Simulation summary

According to DFT-r2SCAN, PtS-type platinum(II) oxide has an E_form of -0.35 eV per atom. Experiment gives it a formation enthalpy of -71.2 kJ/mol (298 K). According to r2SCAN, with independent particles, Tc₃CO (P3̄m1) has a film extinction coefficient at 365 nm of 3.39 and an index of refraction of the film at 365 nm of 3.87. At the DFT-r2SCAN level, B₅CN₄ (R3m) shows a net magnetization of 0.00 Bohr magnetons per atom. At the r2SCAN+rVV10 level, Cd3SeS2 (P-3m1) shows a density of 6.38 g/cm³ and a cohesive energy of 2.85 eV per atom. At the DFT-r2SCAN level, Ti₃NbC₃N (Pm3̄m) shows a volume of 10.3 A^3/atom. According to Boltzmann equation in r2SCAN, Sc₂IrO₆ (P4₂/mnm) has an off-diagonal fraction κOD/κL at 300 K (BTE, r2SCAN) of 2.53 % and a mean relative spectral width of the phonon modes at 300 K from Boltzmann transport theory at the r²SCAN level of 1.64 %. At the Boltzmann equation in r2SCAN level, Ga₄Ge₃O₁₂ (C2/m) (temperature: 300) shows a lattice thermal conductivity (κxx + κyy + κzz)/3 at 300 K (r2SCAN, BTE) of 15.79 W/m-K, a r2SCAN phonon thermal conductivity κph in the direction of poorest heat conduction at 300 K of 9.60 W/m-K, an anisotropy factor κ_lat(max)/κ_lat(min) at T = 300 K from the BTE with the r2SCAN meta-GGA of 2.61, a mean relative spectral width of the phonon modes at 300 K from Boltzmann transport theory at the r²SCAN level of 1.20 % and an off-diagonal fraction κOD/κL at 300 K (BTE, r2SCAN) of 3.22 %. According to r2SCAN+rVV10, barium metaniobate(0 1 0) surface (Pbam) has a surface energy σ of 0.94 J m⁻². At the DFT-r2SCAN level, NaSr₆In₂O₆ (I4/mmm) shows an E_form of -2.35 eV per atom. At the phonons alone in r2SCAN, at 300 K level, Li₂MgGa (F4̄3m) shows an electron MFP at 300 K from r²SCAN of 13.8 nm. At the G0W0 from r2SCAN level, 1T-PtS2 (P-3m1) shows a G₀W₀ conduction-band complexity factor of 6.5, a minimum eigenvalue of the G0W0 electron effective mass tensor of 0.37 m0, a G0W0 electron effective mass along the heaviest direction of 0.45 m0, an assured electron complexity factor (G0W0) of 6.4 and an assured conduction-band density of states effective mass in the G0W0 approximation of 1.35 m0. According to DFT-r2SCAN, NiCuAl₄ (P4/mmm) has a bulk modulus B of 113 GPa. At the harmonic phonons in HSE06 (as a correction to r2SCAN's) level, aluminum arsenate (I4̄) shows a HSE06 mean phonon frequency ⟨ω⟩ of 471 cm-1, an E_ZPE from HSE06 phonons of 87.5 meV atom⁻¹, a lowest HSE06 phonon frequency among modes that double the primitive cell (negative if imaginary) of 34 cm-1 and a phonon ω_max (HSE06) of 1057 cm-1. At the DFT-r2SCAN level, CsBa₂Pd₂Si₁₅ (I4₁md) (spin-paired calculation) shows a volume of 21.4 A^3/atom. According to DFT-r2SCAN, Ga2BiSb2 (P3m1) has a volume of 30.5 A^3/atom. According to DFT-r2SCAN, YSiF(1 1 1) surface (P4/nmm) has an E_vac − EF of 2.56 eV. At the DFT-r2SCAN level, TcIrSi₃ (Pbcn) shows a computed bandgap energy of 0.90 eV. At the DFT-HSE06 level, lithium telluride (P6₃/mmc) shows a computed smallest valence-to-conduction band separation at the same k-point of 3.29 eV. At the DFT-HSE06 level, HgBeTe₂ (Pna2₁) shows a computed smallest valence-to-conduction band separation at the same k-point of 1.89 eV and a computed Eg (with SOC) of 1.56 eV. According to DFT-r2SCAN, LiInP(0001) surface (P3̄m1) has a surface energy σ of 0.40 J m⁻². At the phonons alone in r2SCAN, at 300 K level, Sc₂Mg₅N (R3̄m) (spin-orbit: if heavy) shows a ρph(300 K) from r2SCAN with any SOC correction of 17.93 uOhm cm and a conduction-electron mean free path at 300 K calculated with r2SCAN plus any correction for spin-orbit interaction of 8.6 nm. According to r2SCAN+rVV10, PtGeTe(1 0 0) surface (P2₁3) has an E_vac − EF of 4.85 eV. According to DFT-r2SCAN, Nb4RuGe3 (I4/mcm) has an E_form of -0.45 eV per atom. At the Boltzmann equation in r2SCAN+rVV10 level, LiAgGa₂Te₄ (I4̄2m) (temperature: 300) shows a lattice thermal conductivity (κxx + κyy + κzz)/3 at 300 K (r2SCAN, BTE) of 2.80 W/m-K, a lowest principal lattice thermal conductivity at 300 K from the phonon Boltzmann equation with r2SCAN force constants of 1.70 W/m-K, an anisotropy factor κ_lat(max)/κ_lat(min) at T = 300 K from the BTE with the r2SCAN meta-GGA of 1.96, a mean relative spectral width of the phonon modes at 300 K from Boltzmann transport theory at the r²SCAN level of 2.07 % and an off-diagonal fraction κOD/κL at 300 K (BTE, r2SCAN) of 2.73 %. According to DFT-r2SCAN, CaPr₂YZn₂ (P4mm) has a frequency of the highest optical mode at q = 0 neglecting LO–TO splitting of 157 cm-1, a lowest optical phonon frequency of 48 cm-1 and a Ca vibrational wavenumber (in phase with its own images) of 118 cm-1. According to DFT-r2SCAN, the (001) surface of FeCoNi2 (I4/mmm) has a surface energy σ of 2.61 J m⁻². According to r2SCAN+rVV10, Li₅Ga₇Al₃Sn₅Sb₅ (Pmm2) has a bulk modulus B of 51 GPa. At the r2SCAN+U level, Lu₃Cu₆ScIn₂O₁₂ (P3̄1m) shows an E_form of -2.24 eV per atom. At the DFT-r2SCAN level, Zr8O15 (P1) shows a density of 5.73 g/cm³, an energy above the convex hull of competing phases of 46 meV atom⁻¹ and a cohesive energy of 7.45 eV per atom. According to Kwant, on bands from HSE06 with spin-orbit coupling, Rb₂NaCaBiSe (P4/nmm) (donors: 10, acceptors: 10, bias: 0.3) has a tunnel current density J_tun at a reverse voltage of 0.3 V of 4.8 log₁₀ of A/cm², a zero-bias tunneling resistance of -4.2 log₁₀ of Ω cm² and a peak forward tunneling current density of 2.4 log₁₀ of A/cm². At the DFT-r2SCAN level, Sc₃CoGa₁₁(1 1 4) surface (P4/mmm) (spin-paired calculation) shows a surface energy σ of 1.07 J m⁻². At the DFT-r2SCAN level, Zn₅O₄S (P6₃/mmc) shows a shear modulus of 49 GPa and a tensile modulus of 132 GPa.